Calculated properties

## (2×1)-reconstructed Si(100) surface with each dimer atom capped by a single F, etch step (*Si)SnF3 + *Si-F → *Si + *Si + SnF4(g) (SnF4 leaving, with a neighbour's F; once the site has reacted with 2 F2; Sn in place of the reacting Si atom), 1.18 nm² surface cell
HSE06-D3(BJ)//r²SCAN+rVV10 results
remark: its k-points omit Γ, so the gap may be too wide; may include the relief of strain in an etched pit
calculated HOMO–LUMO gap of the thin slab after the step (including surface states, any gaseous product removed): 1.33 eV
vacuum-referenced energy of the slab's highest occupied state after reaction and desorption of any volatile product: -7.04 eV
slab LUMO energy vs. vacuum after reaction, with any gas-phase product removed: -5.71 eV

## SiO₂ (amorphous, free surface OH: 1.4 nm⁻²), etch step (*O)3Si(OH) + HF(g) → (*O)2SiF(OH) + *OH (HF breaking the Si-O back bond, with a neighbouring group of the surface as the proton's relay), initial d(Si-O) = 1.62, 1.63, 1.65, 1.66 Å at the reacting Si, 1.63 Å bond broken, cell area 1.45 nm²
HSE06-D3(BJ)//r²SCAN+rVV10 results
remark: one patch of a glass that a learned potential made; one site of one small amorphous model; the surface is metastable, as it has a lower form
calculated pre-reaction bandgap of the thin slab with surface states: 6.90 eV
vacuum-referenced highest occupied eigenvalue of the slab prior to the step: -8.95 eV
energy of the lowest unoccupied state of the initial slab, referenced to vacuum: -2.05 eV